- La6LuY2Ir (space group Cmcm): r²SCAN volume per atom 34.3 Å3/atom
- silver telluride (AgTe$_2$) (space group P$\bar{4}$2$_1$m, No. 113): r²SCAN volume per atom 29.7 Å3/atom